crystal	symmetry	case	experiment	method	remark	result
TlCu5Se3	P21/m	-	-	r²SCAN	-	density 7.31 g/cm³; cohesive energy 3.45 eV/atom
TlLaOF2	R-3m	-	-	vdW-DF-cx	-	volume 19 Å³/atom
cubic BaRh$_{2}$	Fd$\bar{3}$m	-	-	r²SCAN	-	density 9.35 g/cm³; states at Fermi level 0.795 per eV per atom
Si: the Si(001) surface with 1 O, 1 Si and 1 H added, structure 525789	-	-	-	r²SCAN	-	energy from the start -2.17 eV
Cl (CN = 4) neighboring Ti and Si (Y$_{2}$O$_{3}$ host, Δμ(O) = −4 eV)	-	-	-	r²SCAN (Freysoldt)	Fermi level 2 eV below the conduction edge	formation energy 1.46 eV
tetragonal NaLiS	P4/nmm	-	-	HSE06	-	calculated band gap 4.2 eV
tetragonal ScZrSb	I4/mmm	-	-	r²SCAN+rVV10	-	density 6.26 g/cm³; cohesive energy 5.18 eV/atom; states at Fermi level 1.05 per eV per atom
Cu3Ga	Pmmn	-	-	r²SCAN	-	calculated band gap 0.0 eV
MoS2: monolayer MoS2 with 1 Ni and 3 O added, structure 7e9cc3	-	-	-	PBEsol	-	energy from the start -0.33 eV
rhombohedral RbN$_{3}$	R$\bar{3}$m	-	RbN3 (I4/mcm): formation enthalpy -0.29 kJ/mol	r²SCAN	-	formation energy -0.2 eV/atom
orthorhombic AcNi$_{2}$Al$_{3}$	Cmcm	-	-	GGA-PBE	-	formation energy -0.6 eV/atom
YPt2B	P6222	(10-11) surface	-	RPBE	-	adsorption energy of C by RPBE 2.22 eV; adsorption energy of CH3 by RPBE 0.24 eV; adsorption energy of C less that of CH3 by RPBE 1.98 eV
LaRhSi	P213	-	-	r²SCAN+rVV10	-	magnetic moment 0.0 μB/atom
tetragonal SrCoN	P4$_{2}$/mmc	-	-	r²SCAN+rVV10	-	magnetic moment 0.0 μB/atom
Mg2V2O7	P-1	-	-	an optimally tuned hybrid (PBE-based)	-	calculated excess of the least direct gap over the band gap, by the optimally tuned hybrid 0.02 eV; tuned share of exact exchange at short range 22.8 %; spread of the Wannier function that it's tuned on 1.00 Å²
monoclinic ZrSn$_{3}$O$_{8}$	P2	-	-	GGA-PBEsol	-	density 6.61 g/cm³
hexagonal CsLi$_{3}$F$_{4}$	P$\bar{6}$2c	-	-	DD-r²SCANH with spin-orbit coupling	-	excess of the least direct gap over the band gap by DD-r2SCANH 0.19 eV
PbCdTeO6	P312	-	-	r²SCAN+rVV10	-	density 7.55 g/cm³; energy above competing phases 27 meV/atom; cohesive energy 3.83 eV/atom
CuAlSiSe4	I-4	-	-	HSE06	-	calculated band gap 3.1 eV
TlPO3	P21	-	-	r²SCAN+rVV10	-	mean surface energy of the equilibrium shape 0.33 J/m²; share of the equilibrium shape on its main form of face 37 %; flatness of the equilibrium shape 1.25; elongation of the equilibrium shape 2.33; sphericity of the equilibrium shape 0.80; formation energy of a 5 nm particle -1.945 eV per atom
tetragonal ScMn$_{4}$Al$_{8}$	I4/mmm	-	-	r²SCAN	-	formation energy -0.3 eV/atom
orthorhombic BaPr$_{4}$Ni$_{5}$	Cmcm	-	-	GGA-PBEsol	-	density 7.00 g/cm³; states at Fermi level 0.99 per eV per atom
Rb2GeCl6	Fm-3m	-	-	vdW-DF-cx	-	density 3.12 g/cm³; energy above competing phases -53 meV/atom
BP, doped with 10^19.6 cm⁻³ Be, grown at 1100 °C with anion share 0.5 and 10^−1 bar of hydrogen, annealed at 700 °C	-	-	-	HSE (25% exact exchange, 33% in cubic BN) defect energies in mass action	-	log10 of the holes per cm³ 19.60; log10 of the solubility per cm³ 18.77; supersaturation 0.467 eV